Calculations on a neutral Ga vacancy (next to 1 Ga and 3 Se) in InGa3Se3S (space group R3m) (32-atom cell) with r²SCAN+D3(BJ) yield a mean outward relaxation of the nearest neighbours around the defect of 0.209 Å and a greatest distance moved by any host atom of 1.188 Å.
With DFT-r2SCAN, we obtain for a neutral missing S atom (VS) (site 2 of 2) in ordered CdS<sub>0.75</sub>Se<sub>0.25</sub> (space group P-4m2, No. 115) (cell size N<sub>atoms</sub> = 32) a mean outward relaxation of the nearest neighbours around the defect of -0.257 Å and a greatest distance moved by any host atom of 0.732 Å.
With DFT-PBEsol, we obtain for neutral Cu on the Ta site (CuTa) in SrCuTaS<sub>4</sub> (space group P2<sub>1</sub>/m, No. 11) (cell size N<sub>atoms</sub> = 28) a mean outward relaxation of the nearest neighbours around the defect of -0.097 Å and a greatest distance moved by any host atom of 0.238 Å.
Calculations on a neutral As vacancy (site 2 of 2) in In3PAsSb (space group Pm) (24-atom cell) with DFT-r2SCAN yield a mean outward relaxation of the nearest neighbours around the defect of -0.199 Å and a greatest distance moved by any host atom of 0.771 Å.
With DFT-r2SCAN, we obtain for a neutral Cd vacancy in ZrCd3 (space group Pm-3m) (32-atom cell) a mean outward relaxation of the nearest neighbours around the defect of -0.027 Å and a greatest distance moved by any host atom of 0.030 Å.
Calculations on a neutral Si-on-Cu antisite in Ba3Cu2Si4 (space group C2/m) (27-atom cell) with DFT-r2SCAN yield a mean outward relaxation of the nearest neighbours around the defect of 0.015 Å and a greatest distance moved by any host atom of 0.062 Å.
With rVV10, we obtain for neutral Sb on the Se site (SbSe) (next to 1 Al and 2 Sb) in AlSbSe<sub>4</sub> (space group C2/m, No. 12) (cell size N<sub>atoms</sub> = 36) a mean outward relaxation of the nearest neighbours around the defect of 0.287 Å and a greatest distance moved by any host atom of 1.100 Å.
Calculations on a neutral Al-on-P antisite (site 2 of 4) in Al2PAs (space group R3m) (48-atom cell) with DFT-r2SCAN yield a mean outward relaxation of the nearest neighbours around the defect of 0.163 Å and a greatest distance moved by any host atom of 0.193 Å.
With DFT-r2SCAN, we obtain for a neutral N vacancy (site 2 of 2) in Hf5TiC2N4 (space group P-3m1) (36-atom cell) a mean outward relaxation of the nearest neighbours around the defect of 0.033 Å and a greatest distance moved by any host atom of 0.047 Å.
With DFT-r2SCAN, we obtain for a neutral missing In atom (VIn) (next to 2 As and 2 P) in In<sub>2</sub>Ga<sub>4</sub>PAs<sub>5</sub> (space group Cm, No. 8) (cell size N<sub>atoms</sub> = 36) a mean outward relaxation of the nearest neighbours around the defect of -0.215 Å and a greatest distance moved by any host atom of 0.331 Å.
With DFT-r2SCAN, we obtain for neutral W on the Li site (WLi) in Li<sub>2</sub>WF<sub>6</sub> (space group P-31m, No. 162) (cell size N<sub>atoms</sub> = 27) a mean outward relaxation of the nearest neighbours around the defect of 0.067 Å and a greatest distance moved by any host atom of 0.262 Å.
Calculations on a neutral missing Ag atom (VAg) in AgTeF<sub>6</sub> (space group Fm-3m, No. 225) (cell size N<sub>atoms</sub> = 32) with DFT-r2SCAN yield a mean outward relaxation of the nearest neighbours around the defect of 0.105 Å and a greatest distance moved by any host atom of 0.105 Å.